* CaMgY₂ (P4/mmm), (110) facet, 5.3 Å thin film: r²SCAN surface energy 0.78 J m⁻²
* Ba₂CaReO₆ (I4/m), rhenium-site technetium, substitution level 1/4: HSE (remark: doubtful: it includes the strain energy of another functional's geometry) substitution energy E_sub 0.88 eV
* 5H-CaAlSi, calcium-site cadmium (site 3 of 3), substitution level 1/15: vdW-DF2 (remark: doubtful) substitution energy E_sub 1.82 eV
* HfZr₅C₂P₂ (Amm2): PET-OMAD-S (machine-learned potential) K0 157 GPa
* PtPd₃Au₂ (P4/mmm): EAM (force field) K0 195 GPa
* ordered Cd₀.₆Zn₀.₄Se (Cm): WC volume per atom 26.1 Å³/atom
* Tl₂PdCl₃Br (Amm2): HSE (remark: doubtful) theoretical max. energy gap near EF 2.255 eV
* CaScCuSe₃ (P2₁/m), (001) facet, 16.9 Å thin film: HSE E_vac − E_CBM 4.14 eV
* Hf₈Ni₆CuAu (Cm): r²SCAN average distance from Au to its 9 nearest neighbors 2.774 angstrom, average distance from Cu to its 9 nearest neighbors 2.676 angstrom
* Li₉Mg₂CoO₃ (P-3m1): PET-OMat-S (machine-learned potential) Hill shear modulus 19.91 GPa, polycrystalline Young's modulus (Hill) 51.13 GPa, highest zone-center phonon frequency of the computed cell 472.2 cm-1, νH 0.284, vL (polycrystal) 6.026 km/s, polycrystalline shear wave velocity 3.309 km/s
* MgY2Cu2 (P4/mbm): GGA-PBEsol electronic density of states near the Fermi level (within about 0.4 eV) 0.866 states/eV per atom
* Ba₃SiS₂O₃ (R3m): HSE volume per atom 23.7 Å³/atom
* Li₄Sr₃Si₂N₆ (C2/m), neutral strontium-site vacancy (16-fold site), 45 atoms per supercell, pure elements as reference: r²SCAN+D3(BJ)-ATM energy of formation 4.36 eV
* Ti12InSn3 (Pmmm), neutral Ti vacancy (site 4 of 5), 32-atom cell: r²SCAN+SOC electronic density of states near the Fermi level (within about 0.4 eV) 1.381 states/eV per atom
* ScRuGa (P-62m), neutral Ru-on-Ga antisite (next to 3 Ru and 6 Sc), 27-atom cell, from the pure elements: rev-vdW-DF2 (remark: doubtful: it includes the strain energy of another functional's geometry) energy of formation 1.40 eV
* Zr₂Ru₁₂Si₇ (P-6): r²SCAN electronic density of states near the Fermi level (within about 0.4 eV) 0.769 states/eV per atom
* YAu₄ (C2/m), gold-site cadmium, substitution level 1/24: HSE electronic density of states near the Fermi level (within about 0.4 eV) 0.210 states/eV per atom
* NbRu₃Ni₂Al₄ (Amm2): r²SCAN+rVV10 volume per atom 13.2 Å³/atom
* Ba₃Co₄Ge₄ (I-43m): AM05 electronic density of states near the Fermi level (within about 0.4 eV) 0.815 states/eV per atom
* ordered Hf₀.₅Ti₁.₅Ga (Pmc2₁), neutral gallium-site vacancy (next to 1 Hf and 8 Ti), supercell of 24 atoms: r²SCAN-L electronic density of states near the Fermi level (within about 0.4 eV) 1.202 states/eV per atom
* MgWPt₂ (P4/mmm), neutral magnesium-site vacancy, 32 atoms per supercell, pure elements as reference: MS0 (remark: doubtful: it includes the strain energy of another functional's geometry) energy of formation 1.88 eV
* TiTaCN (R3m), (11-20) surface, 6.1 Å film: GGA-PBEsol electronic density of states near the Fermi level (within about 0.2 eV) 0.428 states/eV per atom
* Mn₂FeCo (I-4m2): GGA-PBEsol (remark: doubtful) vL (polycrystal) 6.903 km/s, polycrystalline shear wave velocity 4.178 km/s, Debye temperature ΘD from the average sound velocity 630.1 K
* TaMn₃Cr₂ (Cmmm): GGA-PBEsol average distance from Mn to its 8 nearest neighbors 2.489 angstrom